DFT results

| formula | space group | system | functional | remark | result |
|---|---|---|---|---|---|
| SnCdPb2Te4 | R3m | - | HISS+SOC | - | theoretical largest energy gap near the Fermi level 0.324 eV; theoretical highest occupied to lowest unoccupied eigenvalue gap 0.324 eV |
| WCs2OBr3Cl2 | Fmm2 | - | GGA-PBEsol | doubtful: the average over energy may be far from the value at the Fermi level itself, and can even change the other way | electronic DOS in a window of about ±0.4 eV centered on the Fermi energy 0.283 states/eV per atom |
| PtCs2Cl2Br2 | Pmm2 | Vac(Br)^× defect, 28 atoms/cell | r²SCAN | - | net magnetic moment of the simulation cell (spin only) 1 μB; maximum local spin moment 0.555 μB |
| Nb5Ir4Pd | P4/mmm | (110) surface, 6.0 Å film | r²SCAN | - | electronic DOS in a window of about ±0.2 eV centered on the Fermi energy 0.880 states/eV per atom |
| InZr3N | Cmcm | - | r²SCAN | - | electronic DOS in a window of about ±0.4 eV centered on the Fermi energy 0.531 states/eV per atom |
| Mn2MgF6(10-11) slab | R-3 | 9.2 Å thick film | SCAN+rVV10 | - | ionization energy 6.2 eV |
| ZrCl | - | freestanding sheet | r²SCAN | - | E_vac − E_F 4.5 eV |
| Ga2Rh3La | P6/mmm | - | r²SCAN | - | electronic DOS in a window of about ±0.4 eV centered on the Fermi energy 0.479 states/eV per atom |
| Mg3Hg2STe2Se2 | Pm | - | GGA-PBEsol | - | ΔH_mix relative to Hg2Mg3SSe4 (R3m) and Hg2Mg3STe4 (R3m) 8.705 meV per atom |
| Sn2Pd4YMg(10-10) slab | R-3m | 6.7 Å thick film | HISS | - | E_vac − E_F 3.9 eV |
| Cs6Pt3CP5 | P1 | middle pair | GGA-PBEsol | - | energy change ΔE on forming the pair from isolated defects -0.515 eV |
| TiSi(010) slab | Cmcm | 9.3 Å thick film | LDA | doubtful: it includes the strain energy of another functional's geometry | surface energy 2.2 J m-2 |
| Cu2SrO3 | Cmmm | F(O) defect (3-fold site), 5.56% F substitution | HISS | - | electronic DOS in a window of about ±0.4 eV centered on the Fermi energy 0.212 states/eV per atom |
| Al3CuRu2 | - | (010)-oriented film, film thickness ~12 Å, {110}-oriented with respect to the parent cubic axes, W in place of the outermost Ru | PBEsol+DMFT | - | largest lasting magnetic moment of any d shell in the paramagnetic regime 0.058 μB; highest instantaneous on-site magnetic moment of the d electrons 1.354 μB; m*/m_band 1.041 |
| In2BaTe4(100) slab | P4/nbm | 12.7 Å thick film | HSE06 | - | theoretical min. direct gap 2.027 eV |
| RuWTaTi | P4mm | Vac(W)^× defect, 32 atoms per supercell, pure elements as reference | HSE06 | doubtful: it includes the strain energy of another functional's geometry | ΔE_f 3.0 eV |